Simulation summary

Compound	Symmetry	System	Functional	Remark	Result
amorphous In-Ga-O with In:Ga = 3:1	-	In atom (with a share of the trapped electrons; neighbours O at 2.07, 2.22, 2.23 and 2.34 Å; H at 1.70 Å; nearest metal Ga at 2.88 Å; 1.7 Å from the defect) at an O vacancy with one H 2.3 Å away (charge -1; as H on metal; the missing O was bonded to 4 In; the metals nearest to the vacant site are Ga at 1.6 Å, In at 2.2 Å, In at 2.3 Å, In at 2.6 Å and In at 3.7 Å)	LAK ΔSCF on r2SCAN geometries	not checked against measurements; a learned potential made the glass; it may ionize in a larger cell; metals trap two of the electrons, and in HSE06 such forms are almost never as stable as charge +1; without the cell's charged background, about 0.2 eV higher per unit of positive charge	In 3d core-level binding energy shift relative to the In average in the defect-free film 0.23 eV
GaAs (gallium(III) arsenide)	-	Se–Be defect pair (Se_As–Be_Ga), charge 0, atom: Ga with 3 As at 2.44 to 2.45 Å and 1 Se at 2.55 Å, 2.6 Å from the defect	r2SCAN meta-GGA	-	ground-state Bader charge of Ga 0.72 e; Bader charge difference Δq of Ga (defective minus pristine crystal) 0.05 e
the gas-phase dissociative electron attachment e⁻ + ZnEt2(AsH3) → ZnEt(AsH3)⁻ (as loosely held pieces) + C2H5	-	-	CCSD(T)//ωB97X-D3(BJ)	not checked against measurements	thermochemical threshold at 0 K 2.04 eV
(100)-oriented β-ZrF₄ surface	-	reaction Zr* + 4 F* + Hacnac(g) → Zr vacancy + ZrF3(acnac)(g) + HF(g) (acnac = 4-iminopent-2-en-2-olate) at a top Zr atom (originally bonded to 6 F), 1.54 nm² cell	RPBE//r2SCAN+rVV10	r2SCAN+rVV10 missed its lab check on which materials etch	overall energy of reaction per atom etched 0.84 eV
a-In-Sn-Zn-O (In:Sn:Zn = 4:1:1) containing an H_i defect	-	-	HSE06 (relaxed in HSE06)	a learned potential made the glass; not checked against measurements	σ_sites of the minimum single-hop proton hopping barrier to another O, q = +1 0.22 eV
the reaction Cu(hfac)(cod)(g) + 8/3 NH3(g) → Cu(s) + cod(g) + 3/2 C2H2(g) + 2 CO(g) + 4/3 N2(g) + 6 HF(g)	-	cod: 1,5-cyclooctadiene, hfac: hexafluoroacetylacetonate	ωB97M-V with measured sublimation enthalpies	this method missed its lab check	ΔH(298 K) of reaction 3.03 eV
C dangling bond back-bonded to three Si atoms near the interface of SiO₂ on the polar (0001) and (000-1) faces of 4H-SiC	-	0.8 Å into the 4H-SiC from interface 2, the C face, (000-1), of 4H-SiC against SiO2, total charge +1, reaction: among the atoms of C-H + H in a bond of the channel, a step that breaks C-H and Si-H and forms C-H and C-Si	r2SCAN meta-GGA	one path at one site in one model; a more direct path may be much lower; the products have a lower arrangement; only H's modes are counted; the same calculation in HSE06 missed its lab check	ZPE correction to the forward barrier (H) -0.107 eV; ZPE correction to the forward barrier (D) -0.076 eV; ΔZPE of the reverse barrier with hydrogen -0.104 eV; zero-point correction to the reverse barrier with deuterium -0.074 eV; reaction-energy shift from zero-point motion for ¹H -0.003 eV; difference in zero-point energy between products and reactants, with deuterium -0.002 eV
Nb2N	P-31m	dissolved Be, rich limits set by the pure elements or spontaneous vacancies, ignoring other compounds	PBEsol on r2SCAN geometries	not checked against measurements	equilibrium interstitial diffusion activation energy Q in the Nb-rich limit, measured from its lowest-energy site 3.01 eV; equilibrium interstitial diffusion activation energy Q in the N-rich limit, measured from its lowest-energy site 3.29 eV
T-phase (P4mm) PbZr₀.₅Ti₀.₅O₃ (001) layer between two grounded Al (001) contacts	-	16 cation planes thick, ending in (Zr,Ti)O2 below and PbO above, ordered alloy, fcc Al strained to fit the film, abrupt single-domain model, polarized toward the top interface, planes counted from the interface that the polarization points away from	r2SCAN+rVV10	not checked against measurements; an electrode reconstructed	N(EF) in cation plane 7 0.00016 per eV per cation; N(EF) in cation plane 8 2.7e-06 per eV per cation; N(EF) in cation plane 9 2.2e-06 per eV per cation; N(EF) in cation plane 10 6.2e-06 per eV per cation; N(EF) in cation plane 11 2.6e-05 per eV per cation; N(EF) in cation plane 12 8e-05 per eV per cation
amorphous In-Zn-O with In:Zn = 1:1	-	In atom (bonded to 6 O at 2.12 to 2.42 Å), defect-free, quenched sample 5	HSE06 on r2SCAN geometries	such values missed their lab check, which had only other elements; a learned potential made the glass	¹¹⁵In quadrupolar coupling constant C_Q -61 MHz
W on Ga's site with added H near the interface of amorphous SiO2 on β-Ga2O3(-201)	-	2.6 Å into the β-Ga2O3 from interface 1	r2SCAN meta-GGA	one site in one model; this method missed its lab check	length of the O-H bond, charge +3 1.011 angstrom; harmonic wavenumber of the O-H stretching vibration for charge state +3 2834 cm^-1; anharmonic ν(O-H), q = +3 2344 cm^-1; harmonic O-D stretch wavenumber at charge state +3 2063 cm^-1; anharmonic O-deuterium stretching vibrational frequency in the +3 charge state 1816 cm^-1
zinc-blende GaP	F-43m	Ta on Ga's site, net spin 0 μB at charge +2 and 1 μB at charge +1	HSE06 + one-dimensional multiphonon theory	other routes probably dominate; such values missed their lab check badly, and real capture can be far faster	direct MPE hole capture cross section at 300 K (initial charge +1) 6.8e-20 cm²; direct MPE hole capture cross section at 150 K (initial charge +1) 1.6e-20 cm²; direct MPE hole capture cross section at 450 K (initial charge +1) 1.4e-19 cm²; hole trapping coefficient at 300 K via direct multiphonon emission, trap charge state +1 prior to capture 9.8e-13 cm³/s; apparent activation energy Eσ for hole capture at charge +1, from the cross-section near 300 K 0.05 eV
Ru(0001), with a quarter layer of O in hcp hollows (2×2)	-	surface Ru atom (bonded to 9 Ru, and to P of the adsorbate; 1.1 Å below the adsorbate-free surface's top heavy atom) beside intact adsorbed PCl3, coverage 0.99 per nm²	PBEsol ΔSCF on r2SCAN+rVV10 geometries	its lab check passed, but had no case like this; at best metastable, as a reacted form is lower	EB(Ru 3d5/2) (EF = 0, calibrated to one experimental line) 279.62 eV; ruthenium 3d5/2 core-electron binding energy shift (ΔCEBE) from the same level in the substrate -0.38 eV
2×2 adatom structure of clean Si(111)	-	band of the Si-H stretch of SiH bonded to three Si (one mode per cell) at the reacting site after the step SiH2Cl2(g) → SiHCl2* + H* (at an adatom and the nearest rest atom (bare Si and bare Si)), 1.5 nm² cell	r2SCAN+rVV10	the product may have lower forms	average length of the bonds undergoing the stretching vibration 1.493 angstrom; bond-parallel Cartesian force constant k∥ between the two bonded atoms 16.0 eV/Å²
bare (0001) face of beta-Si₃N₄	-	surface N atom (bonded to 2 Si, and to Si of the adsorbate; 0.2 Å below the adsorbate-free surface's top heavy atom) beside intact adsorbed Si(OEt)4, coverage 0.67 per nm²	r2SCAN ΔSCF on r2SCAN+rVV10 geometries	its lab check passed, but had no case like this; the surface is metastable, as it has a lower form; partly dissociated, with a bond stretched by over 18%	EB(N 1s) (adsorbate-free surface E_vac = 0, calibrated to one experimental line) 403.19 eV; nitrogen 1s core-electron binding energy shift (ΔCEBE) from the same level in the substrate 0.55 eV; initial-state contribution to the substrate-referenced nitrogen 1s binding-energy shift 0.39 eV; screening component of the substrate-referenced nitrogen 1s binding-energy shift 0.16 eV
amorphous Ga-Zn-O with Ga:Zn = 2:1	-	O atom (bonded to 2 Ga and 1 Zn; 3.11 Å from the defect) at interstitial H (charge -1; as a hydroxyl; nearest metals Ga at 2.5 Å, Zn at 2.6 Å, Ga at 2.7 Å, Zn at 2.7 Å and Zn at 2.9 Å)	r2SCAN meta-GGA	not checked against measurements; a learned potential made the glass; metals trap two of the electrons; includes a lasting rearrangement of the glass; without the cell's charged background, about 0.2 eV higher per unit of positive charge; with the core hole its sign may differ	initial-state contribution to the O 1s binding energy shift from the average over O atoms in the defect-free film -0.32 eV; initial-state O 1s core-level binding energy shift relative to the same atom in the defect-free structure 0.06 eV
NbAl₃ (niobium trialuminide)	I4/mmm, no. 139	Os substitutional on Nb	RPBE on r2SCAN geometries	not checked against measurements	heat of solution of osmium (references: bulk Os and bulk Nb) 1.32 eV
unpassivated (0001) face of hexagonal La₂O₃	-	ordered monolayer of the carboxylic acid C7H6O2 (R-COOH → RCOO* + H*, R = phenyl, H* on a surface anion), 3.74 molecules per nm², 2 per cell	rev-vdW-DF2	this kind of calculation missed its lab check; includes a rearrangement of the surface	monolayer thickness (top atom of the uncoated surface to top atom of the molecules, excluding H) 5.7 angstrom
oxygen vacancy near the GeO₂/Ge(001) interface	-	1.9 Å into the amorphous GeO2 from interface 1, total charge 0, reaction: Ge-Ge + HF → Ge-F + H-Ge	RPBE + transition-state theory with a kT/h prefactor	one path at one site in one model; an end point may not be fully relaxed; the products have a lower arrangement; not checked against measurements	log10(k_reverse [s⁻¹]) at 125 °C, incl. ZPE 2.4; log10(k_reverse [s⁻¹]) at 400 °C, incl. ZPE 6.9
near-interface H_i at the GaN(0001)/Al₂SiO₅ interface	-	2.3 Å into the amorphous Al2SiO5 from interface 2, the N face, (000-1), of GaN against Al2SiO5, bonded to 2 O at charge +1, bonded to 1 Al at charge -1	HSE06 hybrid DFT	one site in one model; shallow levels aren't counted	stable charge state at the VBM of GaN 1 e; stable charge q at the GaN conduction-band edge Fermi level position -1 e
Σ13 (431)[-111] symmetric tilt grain boundary in bcc Mo	-	pulled along its normal at 0 K with the lateral lattice held, 40-site bicrystal 2.7 Å across at its narrowest with boundaries 13 Å apart, 450 eV cutoff, strain counted from the clean bicrystal's length, tension positive	GGA-PBEsol	not fully relaxed	normal traction at 15% strain 17.9 GPa
(101) face of α-cristobalite (SiO₂) bearing 4.9 single silanols (≡Si–OH) per square nanometre	-	reaction O-SnCl3* + NH3 → O-SnCl2(NH2)* + HCl (co-reactant's ligand exchange; following O-H* + SnCl4 → O-SnCl3* + HCl; the grafted Sn is bonded to one O of the surface), 1.63 nm² cell	r2SCAN+rVV10	this method missed its lab check on barriers; a lower path may exist	ΔE‡ relative to the adsorbed reactants 1.40 eV; TS energy relative to isolated reactants 0.06 eV; Ea,rev (from adsorbed products) 0.02 eV; overall Ea (max. rise from any state to a later state, incl. desorption) 1.90 eV
an O vacancy with 2 N in place of 2 O beside it near the interface of monoclinic HfO2(001) on amorphous SiO2	-	0.7 Å into the monoclinic HfO2 from interface 1	TASK	one site in one model; involves a charge at which two N have bonded as N2 or its anion; the defect moves or rebonds away from this site; a nearby site is lower; a lower state of another sort isn't counted; the same calculation in HSE06 missed its lab check	defect level (+5/+2) measured from the valence band edge of monoclinic HfO₂ 0.94 eV
diffusion of the Si vacancy along the coincidence interface of Si-terminated CoSi2(111) with N-terminated wurtzite AlN(000-1)	-	matched at 9:13 surface cells, rotated by 13.9°, AlN strained by 0.7% and 0.7%	GGA-PBEsol	the same calculation in r2SCAN missed its lab check; an idealized interface	migration activation energy Ea,m parallel to [1̄01] 1.73 eV; migration activation energy Ea,m parallel to [12̄1] 1.73 eV; lowest-direction migration energy relative to bulk 0.00 eV; migration barrier in the easiest direction minus the bulk's, plus the segregation energy -1.76 eV
bare monoclinic HfO2(001)	-	F atom (bonded to W; one of 2 alike) of intact adsorbed WF6, coverage 0.95 per nm²	HSE06 ΔSCF on r2SCAN+rVV10 geometries	its lab check passed, but had no case like this; the surface is metastable, as it has a lower form; at best metastable, as a reacted form is lower; a bond of the surface opens; less sure, as electrons probably drifted into a level that the hole pulls down	EB(F 1s) (adsorbate-free surface E_vac = 0, calibrated to one experimental line) 692.05 eV
the aqueous conversion of [Sc(C2HO4)(H2O)5]²⁺ (distorted pentagonal bipyramidal, singlet, ligand bound by 2 carboxyl O, protonated at carboxyl O) to [Sc(C2HO4)(H2O)7]²⁺ (dodecahedral, singlet, ligand bound by 1 carboxyl O, protonated at carboxyl O)	-	balanced by liquid water; ligand, in any protonation state: oxalate	LC-ωPBE-D3(BJ)/SMD//B3LYP-D4 with no outer waters	not checked against measurements	standard ΔG at 25 °C 44.3 kJ/mol
Si₃₂P₄O₇₄ supercell representing PSG with Si/P = 8	-	reaction P-O + HBr → P-Br + H-O of one molecule with one P-O bond, at one 1.6 Å bond picked for a low transition state, with the attacked P bonded to 4 O, and the leaving O to 2 P at an angle of 133° to the bond	r2SCAN+rVV10	this method missed its lab check on reaction energies; the glass is a bond-switching model	ΔEr with respect to the isolated gas molecule and the empty glass host (exothermic if < 0) 0.82 eV
the gas-phase dissociative ionization e⁻ + NbF5(py) → NbF4(py) + F⁺ + 2 e⁻	-	py: pyridine	PBE0-D3(BJ)//ωB97X-D3(BJ)	not checked against measurements	thermochemical threshold at 0 K 22.68 eV
InP (indium(III) phosphide)	F4̄3m, no. 216	P primary knock-on atom (PKA), bonded to 4 In, 144-atom cell at 0 K, kicked along [0.17 -1 0.01], 48° from pointing at a bonded neighbour, on a line that passes 1.7 Å from the In atom 4.6 Å ahead, one trajectory after a recoil of 15.7 eV	r2SCAN molecular dynamics	-	potential energy relative to the perfect crystal at 3.42 fs 0.57 eV; potential energy relative to the perfect crystal at 5.76 fs 1.53 eV; potential energy relative to the perfect crystal at 8.18 fs 2.81 eV; potential energy relative to the perfect crystal at 12.06 fs 4.79 eV; potential energy relative to the perfect crystal at 17.77 fs 6.09 eV; potential energy relative to the perfect crystal at 25.39 fs 6.15 eV
amorphous In-Ga-O with In:Ga = 1:2	-	H atom (neighbours Ga at 1.58 Å (which has 4 O); nearest O at 2.64 and 2.66 Å) at an O vacancy holding one H (charge +1; as H on metal; the missing O was bonded to 3 Ga; nearest metals Ga at 1.9 Å, Ga at 2.3 Å, Ga at 2.7 Å, Ga at 2.9 Å and Ga at 2.9 Å)	LAK on r2SCAN geometries	such values missed their lab check, which had only other elements; a learned potential made the glass	²H C_Q 0.075 MHz; η (EFG) 0.10
Zr(cyclo[CCHCHCHCH])Cl3 adsorbed on Al-terminated D023-ZrAl3(110)	-	-	rev-vdW-DF2	-	Zr–Cl bond length in the adsorbate 2.64 angstrom
Rh (rhodium metal)	Fm3̄m, no. 225	(111) cleavage through a layer of substitutional Ti on Rh sites, 4.0 Ti per nm² or 1 per 4 primitive cells of the plane, neutral cell, cut between atomic planes 2.19 Å apart, with Ti on the relaxed surface after cleaving	r2SCAN meta-GGA	r2SCAN probably overstates the clean faces' magnetism	WF (of the face with Ti) 4.93 eV